{"compound": "ZnRbSb", "space_group": "P63/mmc, No. 194", "method": "r2SCAN+rVV10", "crystallographic density Dx [g/cm³]": 4.59, "decomposition energy (negative if stable) [meV per atom]": -98, "E_coh [eV/atom]": 2.26}
{"compound": "Fe5Pb2O10", "space_group": "C2/m, No. 12", "method": "r²SCAN", "crystallographic density Dx [g/cm³]": 6.93, "decomposition energy (negative if stable) [meV per atom]": 33, "E_coh [eV/atom]": 4.90, "DOS at EF [per eV per atom]": 0.31}
{"compound": "1T-TiTe2", "space_group": "P-3m1", "method": "r²SCAN", "crystallographic density Dx [g/cm³]": 5.82, "decomposition energy (negative if stable) [meV per atom]": -36, "E_coh [eV/atom]": 3.90, "DOS at EF [per eV per atom]": 0.39, "experimental value": "density 6.28 g/cm³, cohesive energy 3.84 eV per atom (heats of formation)"}
{"compound": "InScO3", "space_group": "R-3, No. 148", "method": "r²SCAN", "crystallographic density Dx [g/cm³]": 5.65, "decomposition energy (negative if stable) [meV per atom]": 37, "E_coh [eV/atom]": 5.81}